Simulation summary

(V_N + H) near the interface of GaN(0001) with overlying Al<sub>2</sub>O<sub>3</sub>, 1.5 Å inside GaN from interface 1, Al<sub>2</sub>O<sub>3</sub>/GaN on the (0001) Ga face by HSE (remark: one site in one model; the defect moves or rebonds away from this site; includes a wider rearrangement of the stack; its depth differs with its charge; not checked against measurements) → binding energy (positive if bound) relative to interstitial H 5.1 Å into the GaN (Fermi level at the CBM of GaN) 1.30 eV
nitrogen dangling bond with three Ga neighbours plus an added H atom, near the interface of a HfO<sub>2</sub> on GaN(0001) stack, 1.3 Å inside GaN from interface 2, HfO<sub>2</sub>/GaN on the (000-1) N face by r²SCAN (remark: one site in one model; a lower structure may be missing; not checked against measurements) → binding energy (positive if bound) relative to interstitial H 5.1 Å into the GaN (Fermi level at the VBM of GaN) 1.54 eV, binding energy (positive if bound) relative to interstitial H 5.1 Å into the GaN (Fermi level at mid-gap of GaN) 2.17 eV, binding energy (positive if bound) relative to interstitial H 5.1 Å into the GaN (Fermi level at the CBM of GaN) 2.17 eV